We ran r2SCAN on Al4Co5Ge (space group P4/mmm) (remark: doubtful: the run may have ended in a false, metastable or unconverged electronic or spin state; without LO-TO splitting) and found that its highest phonon wavenumber at q = 0 (without LO–TO splitting) is 382 cm^-1. We ran PBEsol on MgCd3S2Te2 (space group R3m) (remark: without LO-TO splitting) and found that its highest phonon wavenumber at q = 0 (without LO–TO splitting) is 359 cm^-1. We ran r2SCAN on Ga5In3P2As6 (space group R3m) (at p = 2 GPa) (remark: without LO-TO splitting) and found that its highest phonon wavenumber at q = 0 (without LO–TO splitting) is 373 cm^-1. When YScOSe2 (space group P4/nmm) is calculated with MACE-MPA-0 (machine-learned potential) (remark: without LO-TO splitting), the highest phonon wavenumber at q = 0 (without LO–TO splitting) is 509 cm^-1. We ran r2SCAN on HgBa2P2 (space group I4/mmm) (remark: without LO-TO splitting) and found that its highest phonon wavenumber at q = 0 (without LO–TO splitting) is 338 cm^-1. We ran PET-OMat-S+D3(BJ) (machine-learned potential) on TiHfO4 (space group I41md) (under uniaxial strain of +1.2% in the [001] direction) (remark: without LO-TO splitting) and found that its highest phonon wavenumber at q = 0 (without LO–TO splitting) is 798 cm^-1. We ran PBEsol on Mg2ZrO4 (space group C2/m) (remark: without LO-TO splitting) and found that its highest phonon wavenumber at q = 0 (without LO–TO splitting) is 709 cm^-1. We ran r²SCAN+D3(BJ)-ATM on LaSe2 (space group Immm) (remark: without LO-TO splitting) and found that its highest phonon wavenumber at q = 0 (without LO–TO splitting) is 287 cm^-1. When AuLa3S6 (space group P-1) (-1.2% isotropic strain within the (001) plane) is calculated with r2SCAN (remark: without LO-TO splitting), the highest phonon wavenumber at q = 0 (without LO–TO splitting) is 347 cm^-1. We ran PBEsol on ZnN6 (space group C2) (uniaxial strain ∥ [100]: +3%, transverse dimensions constant) (remark: without LO-TO splitting) and found that its highest phonon wavenumber at q = 0 (without LO–TO splitting) is 2218 cm^-1. When Al5N3As2 (space group R3m) is calculated with PET-OMat-S (machine-learned potential) (remark: without LO-TO splitting), the highest phonon wavenumber at q = 0 (without LO–TO splitting) is 762 cm^-1. When Cu2ScYO4 (space group P-3m1) is calculated with PBEsol (remark: without LO-TO splitting), the highest phonon wavenumber at q = 0 (without LO–TO splitting) is 733 cm^-1. We ran HSE06 on SbNO (space group Cc) (+1% biaxial (001) strain at constant perpendicular cell length) (remark: without LO-TO splitting) and found that its highest phonon wavenumber at q = 0 (without LO–TO splitting) is 930 cm^-1. We ran PBEsol on GaZrGe2 (space group I4/mmm) (remark: without LO-TO splitting) and found that its highest phonon wavenumber at q = 0 (without LO–TO splitting) is 204 cm^-1. When BI3 (space group P63/m) is calculated with rVV10 (remark: without LO-TO splitting), the highest phonon wavenumber at q = 0 (without LO–TO splitting) is 651 cm^-1. We ran PET-MAD-S 1.6 (machine-learned potential) on Sn2HgBeAs4 (space group I-42m) (remark: without LO-TO splitting) and found that its highest phonon wavenumber at q = 0 (without LO–TO splitting) is 488 cm^-1. We ran PBEsol on Hf8Pd (space group I4/mmm) (at 3 GPa) (remark: without LO-TO splitting) and found that its highest phonon wavenumber at q = 0 (without LO–TO splitting) is 151 cm^-1. When SnNiF6 (space group R-3) is calculated with r2SCAN (remark: without LO-TO splitting), the highest phonon wavenumber at q = 0 (without LO–TO splitting) is 612 cm^-1. We ran r2SCAN on Pt4SiGe3 (space group Pmm2) (remark: without LO-TO splitting) and found that its highest phonon wavenumber at q = 0 (without LO–TO splitting) is 361 cm^-1. When CdPbS2 (space group P3m1) (keeping the PbCdSe2 lattice) is calculated with r²SCAN+rVV10 (remark: without LO-TO splitting), the highest phonon wavenumber at q = 0 (without LO–TO splitting) is 289 cm^-1. We ran vdW-DF3-opt1 on GaZnCa2 (space group Fm-3m) (keeping the Ca2AuGa lattice) (remark: without LO-TO splitting) and found that its highest phonon wavenumber at q = 0 (without LO–TO splitting) is 198 cm^-1. We ran PET-OMat-S (machine-learned potential) on Ni3Sn-type Rh3Mo (remark: without LO-TO splitting) and found that its highest phonon wavenumber at q = 0 (without LO–TO splitting) is 251 cm^-1. When Ca2SiO4 (space group Fddd) is calculated with PBEsol (remark: without LO-TO splitting), the highest phonon wavenumber at q = 0 (without LO–TO splitting) is 909 cm^-1. When Ga2CuPd2Y (space group P-3m1) is calculated with PBEsol (remark: without LO-TO splitting), the highest phonon wavenumber at q = 0 (without LO–TO splitting) is 227 cm^-1.